NbN (space group P-6m2), C_i center, lowest-energy site, kick-out configuration with C on the N site, C coordinated by 1 N, host N displaced from lattice sites / DFT (r2SCAN) / vibrational energy ħω of C in the fixed host (lowest of three modes) 57 meV / vibrational energy ħω of C in the fixed host (middle of three modes) 82 meV / vibrational energy ħω of C in the fixed host (highest of three modes) 150 meV